DFT results

At the r2SCAN ΔSCF on r2SCAN+rVV10 geometries level, a C atom (bonded to H, O and 2 C) of intact adsorbed iPrOH on fluorine-passivated anatase TiO₂(101), 5.2 terminal + 5.2 bridging F per nm² (surface concentration Γ = 0.86 nm⁻²) (remark: its lab check passed, but had no case like this) shows a C 1s binding energy (referenced to the vacuum level of the adsorbate-free surface, calibrated to one measured line) of 292.85 eV.
According to r2SCAN+rVV10, the ligand transfer F* + SiHCl(CH3)2 → H* + SiFCl(CH3)2, which hands H to a top La atom (originally bonded to 9 F) on (0001) surface of LaF₃ (1.33 nm^2 surface supercell) (remark: the saddle covers only a later part of the step) has a zero-point energy contribution to the activation energy from the adsorbed state of -0.03 eV and a ZPE correction to the transition-state energy (vs. separated reactants) of 0.01 eV.
According to harmonic transition-state theory on rev-vdW-DF2, Rh(CH₂CHCH₂)(CO)* dissociation into Rh(CO)* and CH₂CHCH₂* on Rh(100) (remark: this method missed its lab check on barriers) has a base-10 logarithm of the forward reaction rate constant in s⁻¹ at 200 °C of 10.7, a base-10 logarithm of the forward reaction rate constant in s⁻¹ at 300 °C of 11.1, a base-10 logarithm of the forward reaction rate constant in s⁻¹ at 400 °C of 11.3 and a common logarithm of the rate constant of the back reaction in s⁻¹ per site, at 300 °C and unit coverages of 11.3.
At the dielectric-dependent r2SCAN hybrid on r2SCAN geometries level, C_i at the C core of the Frank partial (vacancy type) in silicon carbide (SiC) (P6₃mc, No. 186) (4H polytype, b = 1/4[0001], ξ along ⟨11-20⟩, faulted (0001) plane, lowest-energy core among those searched, 12.3 Å line length per defect) (remark: the same calculation in r2SCAN missed its lab check in Si; the core shifts or is rebuilt, so it depends on the defects' spacing; may include the metastable core's own relaxation) shows a dislocation binding energy of the defect with charge 0, positive if attractive of 5.03 eV.
At the r2SCAN ΔSCF level, an In atom (neighbours O at 2.10, 2.13, 2.13 and 2.16 Å; H at 1.89 Å; nearest metal In at 3.25 Å; 1.89 Å from the defect) at an O vacancy holding one H (charge -1; as H on metal; the missing O was bonded to 3 In; nearest metals In at 1.8 Å, In at 2.3 Å, In at 2.5 Å, Zn at 2.9 Å and Ga at 3.0 Å) in amorphous oxide with a metal composition of In:Ga:Zn = 2:3:1 (remark: not checked against measurements; a learned potential made the glass; metals trap two of the electrons, and in HSE06 such forms are almost never as stable as charge +1; without the cell's charged background, about 0.2 eV higher per unit of positive charge) shows an In 3d BE shift vs. mean In BE of the defect-free film of 0.28 eV.
According to r2SCAN on r2SCAN+rVV10 geometries, a free-standing (001) film of 6 cation layers cut from antipolar orthorhombic (Pbca) HfO2 (indexed on a 10.0 × 5.2 × 5.0 Å cell, bare, doped with 2 N for O and 1 O vacancy per 52 Å² cell, dopants in the outermost cation layer) (remark: not checked against measurements) has a solution energy with NH₃ consumed and H₂O released of 2.122 eV per N and a Δ(E_vac,near − E_vac,far) on doping (faces near to and far from the dopants) of -1.06 eV.
According to r2SCAN, As-site C at the As-core Frank partial dislocation of vacancy character in gallium arsenide (GaAs) (F-43m, No. 216) ((111) stacking fault bounded by a 1/3⟨111⟩ partial running along ⟨110⟩, minimum-energy core found, linear defect density 1 per 16.0 Å) (remark: this method missed its lab check in Si; includes the potential of a charged line, which depends on the cell) has a dislocation binding energy of the defect with charge -1, positive if attractive of 0.55 eV.
According to PBEsol, a single Au adatom on Ti(0001) under 1.5% of biaxial tension (remark: the same calculation in r2SCAN+rVV10 missed its lab check on metal adatoms) has an adsorption energy relative to the free atom (negative = bound) of -4.688 eV.
According to PBEsol, the band of the Si-O stretch of OH bonded to Hf and Si (mixed with the torsion of OH bonded to Si; 2 modes per cell) at the reacting site before the step Hf-O-H* + HfCl4 → Hf-O-HfCl3* + HCl (earlier: HfCl4 binds at O-H and loses Cl as HCl, then H2O replaces the grafted group's Cl with OH, releasing HCl (three times)) on α-cristobalite SiO2(101) with 4.9 single silanols per nm² (1.6 nm² cell) has a bond length averaged over the stretching bonds of 1.679 Å.
According to r2SCAN+rVV10, an O vacancy near the interface of amorphous Al2O3 on ZnO(11-20) (5.5 Å into the ZnO from interface 1, total charge 0, reaction: the O vacancy + H2 → 2 H on its cations) (remark: one path at one site in one model; not checked against measurements) has an energy change from the isolated neutral site and gaseous H₂ to the initial state of 1.63 eV, an E_TS relative to neutral site + H₂(g) of 2.08 eV and a final-state energy, E_FS, with the bare neutral site and H₂ in the gas phase as the energy zero of 0.59 eV.
At the B3LYP-D4/C-PCM level, Si–O bond cleavage in the silicon oxynitride cluster model Si(NH₂)₂(OH)-OSiH₃ by H₂F₃⁻ in aqueous solution (extra explicit waters: 3, etchant: 1 M, mechanism: associative) (remark: this method missed its lab check; probably overstates the barrier, as another protonated group would leave first) shows a rise in G at 25 °C evaluated between the same two points as the ωB97M-V barrier of 90.1 kJ/mol.
At the r2SCAN+rVV10 level, a wurtzite Ga₀.₆₇Sc₀.₃₃N(0001) thin-film capacitor with its top and bottom Ir(111) electrodes shorted together (t_FE = 8 cation layers, ordered alloy (minority-cation zigzag chains), Ir (fcc) strained to the FE, abrupt interfaces, single domain) (remark: not checked against measurements) shows an electric field across the film thickness (negative when opposing the polarisation) of 2.7 MV/cm.
According to r2SCAN ΔSCF on r2SCAN+rVV10 geometries, a surface O atom (bonded to Zr, and to Ta of the adsorbate; 0.1 Å below the adsorbate-free surface's top heavy atom) beside intact adsorbed TaCl5 on hydroxylated (-111) surface of monoclinic ZrO₂ with 4.5 bridging OH groups per nm² (surface concentration Γ = 0.75 nm⁻²) (remark: its lab check passed, but had no case like this; a bond of the surface opens) has an O 1s binding energy (referenced to the vacuum level of the adsorbate-free surface, calibrated to one measured line) of 535.01 eV, an O 1s binding energy shift relative to the substrate peak of 0.35 eV, an O 1s core-level shift excluding final-state screening, relative to the same line of the substrate of 0.46 eV and a final-state (screening) contribution to the O 1s binding energy shift from the substrate line of -0.11 eV.
At the r2SCAN+rVV10 level, SiMe3(NMe2) adsorbed on a free monolayer of MoSe2 (molecular adsorption, coverage 0.66 nm⁻²) shows a slab deformation energy of 0.00 eV, a molecular deformation energy on adsorption of 0.01 eV, an adsorbate-surface interaction energy E_int at the adsorbed geometry of -0.55 eV and a nonlocal correlation contribution to the adsorption energy (dispersion) of -0.41 eV.
According to HSE06, Na incorporated on the Mg sublattice paired with Li incorporated on the Mg sublattice in rock-salt magnesium oxide (charge -1, spin 1/2, about Cs symmetry, nucleus: O with 4 Mg at 2.03 to 2.16 Å and 1 Na at 2.26 Å, with the most spin) (remark: HSE06, which gave the structure, may spread the hole too far) has a N_p↑ − N_p↓ in the atom's PAW sphere of 0.577 electrons.
At the B3LYP-D4/C-PCM with 12 explicit outer waters level, [MoO(C₆H₄O₂)(C₆H₅O₂)₂] in aqueous solution (octahedral, singlet, ligand bound by 4 phenolic O and 1 phenolic OH, protonated at coordinated phenolic O and phenolic O; ligand, in any protonation state: catecholate) shows a mean bond length from Mo to the ligand's phenolic O of 1.937 Å, a mean bond length from Mo to the ligand's phenolic OH of 2.437 Å, an average molybdenum–oxo bond length of 1.696 Å, a number of H-bonds donated by the solute to the outer waters of 1 and a H-bond count with outer waters (solute as acceptor) of 5.